aqueous half-reaction [Cu(S2O3)(H2O)3] + e⁻ ⇌ [Cu(S2O3)(H2O)3]⁻, ligand, in any protonation state: thiosulfate by PBE0-D3(BJ)/SMD//B3LYP-D4 with no outer waters and a literature proton hydration energy (remark: the same calculation in ωB97M-V/SMD missed its lab check; the method's mean absolute error on like measurements is 0.38 V) → standard half-cell reduction potential versus SHE 0.34 V
aqueous half-reaction [CrF3(H2O)3] + e⁻ ⇌ [CrF3(H2O)]⁻ + 2 H2O by PBE0-D3(BJ)/SMD//B3LYP-D4 with no outer waters and a literature proton hydration energy (remark: the same calculation in ωB97M-V/SMD missed its lab check; the method's mean absolute error on like measurements is 0.38 V; a structure keeps a stray imaginary mode) → standard half-cell reduction potential versus SHE -0.73 V
aqueous half-reaction [SnF4(OH)2]²⁻ + 2 H⁺ + 2 e⁻ ⇌ [SnF4]²⁻ + 2 H2O by ωB97M-V/SMD//B3LYP-D4 with 12 explicit outer waters plus a DLPNO-CCSD(T) correction found without them (remark: the method's mean absolute error on like measurements is 0.09 V) → standard half-cell reduction potential versus SHE -0.04 V
the aqueous half-reaction [Ge(OH)3(H2O)2]⁺ + 2 e⁻ ⇌ [Ge(OH)3]⁻ + 2 H2O by PBE0-D3(BJ)/SMD//B3LYP-D4 with no outer waters and a literature proton hydration energy (remark: the same calculation in ωB97M-V/SMD missed its lab check; the method's mean absolute error on like measurements is 0.38 V) → standard half-cell reduction potential versus SHE -0.24 V
aqueous half-reaction [Ni(OH)3(H2O)3] + e⁻ ⇌ [Ni(OH)3(H2O)3]⁻ by r2SCAN-D4/SMD//B3LYP-D4 with 12 explicit outer waters (remark: the method's mean absolute error on like measurements is 0.30 V) → standard half-cell reduction potential versus SHE 0.83 V
aqueous half-reaction [FeF(H2O)5]²⁺ + e⁻ ⇌ [FeF(H2O)5]⁺ by r2SCAN-D4/SMD//B3LYP-D4 with no outer waters and a literature proton hydration energy (remark: the same calculation in ωB97M-V/SMD missed its lab check; the method's mean absolute error on like measurements is 0.26 V) → standard half-cell reduction potential versus SHE 0.61 V
the aqueous half-reaction [Cu(C10H12N2O8)]²⁻ + H2O + e⁻ ⇌ [Cu(C10H12N2O8)(H2O)]³⁻, ligand, in any protonation state: ethylenediaminetetraacetate by PBE0-D3(BJ)/SMD//B3LYP-D4 with 12 explicit outer waters (remark: the method's mean absolute error on like measurements is 0.19 V) → standard half-cell reduction potential versus SHE -0.57 V
aqueous half-reaction [Pt(OH)4(H2O)2] + 2 e⁻ ⇌ [Pt(OH)4]²⁻ + 2 H2O by ωB97M-V/C-PCM//B3LYP-D4 with no outer waters and a literature proton hydration energy (remark: the same calculation in ωB97M-V/SMD missed its lab check) → standard half-cell reduction potential versus SHE 0.35 V
the aqueous half-reaction [IrCl5(H2O)]⁻ + e⁻ ⇌ [IrCl5(H2O)]²⁻ by PBE0-D3(BJ)/SMD//B3LYP-D4 with 12 explicit outer waters (remark: the method's mean absolute error on like measurements is 0.19 V) → standard half-cell reduction potential versus SHE 1.12 V
half-reaction [SnF3(H2O)3]⁺(aq) + 2 e⁻ → [SnF3]⁻(aq) + 3 H2O by ωB97M-V/SMD//B3LYP-D4 with 12 explicit outer waters (remark: the method's mean absolute error on like measurements is 0.19 V) → standard half-cell reduction potential versus SHE 0.04 V
aqueous half-reaction [Ru(C5H7O2)(H2O)4]²⁺ + e⁻ ⇌ [Ru(C5H7O2)(H2O)4]⁺, ligand, in any protonation state: acetylacetonate by ωB97M-V/C-PCM//B3LYP-D4 with no outer waters and a literature proton hydration energy (remark: the same calculation in ωB97M-V/SMD missed its lab check; a structure keeps a stray imaginary mode) → standard half-cell reduction potential versus SHE 0.81 V
the aqueous half-reaction [As(HPO4)(OH)4]⁻ + 2 H⁺ + 2 e⁻ ⇌ [As(HPO4)(OH)2]⁻ + 2 H2O, ligand, in any protonation state: phosphate by LC-ωPBE-D3(BJ)/SMD//B3LYP-D4 with no outer waters (remark: the same calculation in ωB97M-V/SMD missed its lab check; the method's mean absolute error on like measurements is 0.44 V) → standard half-cell reduction potential versus SHE 0.61 V
the aqueous half-reaction [MoO4]²⁻ + 2 H2O + H⁺ + e⁻ ⇌ [MoO(OH)5]²⁻ by r2SCAN-D4/SMD//B3LYP-D4 with no outer waters (remark: the same calculation in ωB97M-V/SMD missed its lab check; the method's mean absolute error on like measurements is 0.26 V) → standard half-cell reduction potential versus SHE -1.30 V
aqueous half-reaction [Fe(NH2OH)(H2O)5]³⁺ + e⁻ ⇌ [Fe(NH2OH)(H2O)5]²⁺, ligand, in any protonation state: hydroxylamine by r2SCAN-D4/SMD//B3LYP-D4 with 12 explicit outer waters (remark: the method's mean absolute error on like measurements is 0.30 V) → standard half-cell reduction potential versus SHE 0.33 V
aqueous half-reaction [MoOF4(OH)]⁻ + e⁻ ⇌ [MoOF4(OH)]²⁻ by PBE0-D3(BJ)/SMD//B3LYP-D4 with no outer waters and a literature proton hydration energy (remark: the same calculation in ωB97M-V/SMD missed its lab check; the method's mean absolute error on like measurements is 0.38 V) → standard half-cell reduction potential versus SHE 0.18 V
aqueous half-reaction [RuF3(OH)(H2O)2] + H⁺ + e⁻ ⇌ [RuF3(H2O)3] by ωB97M-V/SMD//B3LYP-D4 with no outer waters (remark: this method missed its lab check; the method's mean absolute error on like measurements is 0.49 V) → standard half-cell reduction potential versus SHE 0.95 V